Q: What does r2SCAN give for monoclinic Sr$_{2}$PaP$_{3}$ (space group #12)?
A: The high-frequency dielectric constant is 10.17.

Task: estimate the r2SCAN result for the (010) face of orthorhombic Os$_{2}$Ga$_{5}$Al (space group #35).
Answer: surface energy σ 1.8 J m-2

Q: What does r2SCAN give for tetragonal CoNi$_{4}$Pd$_{4}$ (space group #139)?
A: The calculated energy gap is 0.0 eV.

Task: estimate the r²SCAN+rVV10 result for cubic La$_{3}$BiSe$_{3}$ (space group #221).
Answer: volume 35 A^3/atom

Task: estimate the r2SCAN result for the (110) surface of Ir2Al3 (space group Immm).
Answer: workfunction 4.8 eV

Task: estimate the TASK result for beta-silicon nitride.
Answer: calculated difference between the minimum direct gap and the fundamental gap with the TASK functional 0.23 eV

Q: What does HSE06 give for hexagonal Ga$_{4}$Se$_{3}$S (space group #194)?
A: The calculated energy gap is 2.0 eV.

Task: estimate the r2SCAN result for orthorhombic KNa$_{2}$PO$_{4}$ (space group #31).
Answer: ΔE$_{f}$ -2.4 eV per atom